AlBAs$_{2}$ (Cm) | HSE06 | calculated electronic band gap 1.21 eV
Bi$_{5}$SbAs$_{6}$ (Cm) | GGA-PBE | calculated electronic band gap 0.00 eV
Sn$_{3}$S$_{2}$Se$_{4}$ (C2/m), ordered, space group C2/m, 44% unlike pairs | HSE06@PBE | calculated electronic band gap 1.17 eV
NaAgIn2S4 (C2/m), at 3 GPa | HSE06@PBE | calculated electronic band gap 2.15 eV
Hg$_{2}$MgSeTe$_{2}$ (P3m1) | HSEsol | calculated electronic band gap 0.00 eV
SnSi$_{5}$C$_{4}$Ge$_{2}$ (P3m1), ε_[1$\bar{1}$00] = +1.2%, uniaxial | LDA | calculated electronic band gap 0.00 eV
VTi$_{2}$ZrC$_{4}$ (Pmmm) | r²SCAN | calculated electronic band gap 0.00 eV
beta-B$_{2}$HfO$_{5}$, shear strain of +4.5% between the [001] and [010] directions | GGA-PBE | calculated electronic band gap 4.38 eV
Si$_{3}$Ge$_{2}$Sn (Imm2), ε$_{biax}$ = -0.5% in the (001) plane | GGA-PBEsol (remark: doubtful: the gap is so narrow that the bands may be crossed or inverted) | calculated electronic band gap 0.14 eV
Sn$_{2}$ZrMg$_{3}$O$_{9}$ (P$\bar{3}$m1) | LDA | calculated electronic band gap 1.29 eV
Ge$_{3}$Sc$_{2}$Se$_{3}$Te$_{3}$ (C2/m), ε_[001] = +1.6%, uniaxial | GGA-PBE | calculated electronic band gap 0.28 eV
ZrPbO$_{3}$ (P4mm), constrained to the PbTiO$_{3}$ lattice | r²SCAN | calculated electronic band gap 2.47 eV
ordered MnS$_{0.5}$Te$_{0.5}$ (R3m), shear strain of +2.25% between the [0001] and [11$\bar{2}$0] directions | revTPSS | calculated electronic band gap 0.00 eV
SnHf$_{2}$Mg$_{4}$SiN$_{8}$ (P1) | mBJ | calculated electronic band gap 3.49 eV
Pb$_{6}$SSe$_{3}$Te$_{2}$ (Pm), ε_[001] = -1.5%, uniaxial | LDA | calculated electronic band gap 0.23 eV
ordered Ti$_{0.5}$Zr$_{0.5}$Se$_{2}$ (R$\bar{3}$m), at 10 GPa | GGA-PBEsol | calculated electronic band gap 0.00 eV
Mg$_{2}$PBr (R3m) | PBE0@PBE | calculated electronic band gap 1.88 eV
ordered Ge$_{0.75}$Si$_{1.25}$C (Pm), ε$_{biax}$ = +0.8% in the (100) plane | LDA | calculated electronic band gap 0.00 eV
ordered Sn$_{0.125}$Si$_{0.875}$ (R3m) | GGA-PBE | calculated electronic band gap 0.00 eV
CdGe$_{2}$I$_{6}$ (P$\bar{3}$m1), shear strain of +0.75% between the [11$\bar{2}$0] and [1$\bar{1}$00] directions | r2SCAN+rVV10 | calculated electronic band gap 2.10 eV
γ-CuBr | PBE0 | calculated electronic band gap 2.42 eV; vs lab value: band gap 2.94 eV (cubic, 300 K, direct)
Mg$_{4}$Cd$_{3}$O$_{7}$ (Imm2) | HSE03 | calculated electronic band gap 2.42 eV
SnGeSb$_{4}$Te$_{8}$, sheet, +2% uniaxial strain along the shortest lattice vector | GLLB-SC | calculated electronic band gap 0.89 eV
ReSeTe (P6$_{3}$mc) | GGA-PBEsol | calculated electronic band gap 0.00 eV
Al$_{3}$La$_{3}$N$_{2}$O$_{6}$ (Cm), uniaxially strained by +2.4% along [001], zero transverse strain | GGA-PBEsol | calculated electronic band gap 2.33 eV
orthorhombic ZrSrO$_{3}$ (Pnma), uniaxially strained by +1.5% along [010], zero transverse strain | HSEsol | calculated electronic band gap 5.24 eV
TlBr, sheet, isotropic in-plane strain of +0.8% | HSE06@PBE | calculated electronic band gap 3.83 eV
Ni$_{6}$FeMn (P4/mmm), ε$_{biax}$ = -1.2% in the (001) plane | GGA-PBE | calculated electronic band gap 0.00 eV
In5GaN6 (P3m1), -0.5% uniaxial strain along [0001] | GGA-PBE | calculated electronic band gap 0.00 eV
ordered ZnSe$_{0.5}$Te$_{0.5}$ (P$\bar{4}$m2), ε$_{biax}$ = -0.5% in the (100) plane | PBE0 | calculated electronic band gap 2.64 eV; vs lab value: unstrained ZnSe0.5Te0.5 (alloy, F-43m): band gap 2.12 eV
MgBaTe$_{2}$O$_{7}$ (Ama2), uniaxially strained by +3% along [100], zero transverse strain | GGA-PBE | calculated electronic band gap 1.82 eV
GaAg (R$\bar{3}$m) | GGA-PBEsol | calculated electronic band gap 0.00 eV